[DFT (r2SCAN)] WAl31 in Pm-3m: mean atomic volume = 15.9 Å3/atom